First-principles data

DFT (PBEsol) run on La2PdN2 (space group I4/mmm) finished: Hill-averaged shear modulus GH = 55.07 GPa, VRH Young's modulus = 143.2 GPa, Poisson's ratio νH in the Hill approximation = 0.301, polycrystalline longitudinal sound velocity = 4.942 km s⁻¹, vt (polycrystal) = 2.638 km s⁻¹, Debye temperature from elastic wave velocities = 339.2 K
SevenNet-0 (machine-learned potential) run on CsAgPbF6 (space group P312) finished: Hill-averaged shear modulus GH = 5.51 GPa, VRH Young's modulus = 14.83 GPa, single-crystal elastic constant C11 = 29.18 GPa, single-crystal elastic constant C12 = 19.76 GPa, single-crystal elastic constant C13 = 9.86 GPa, single-crystal elastic constant C33 = 17.37 GPa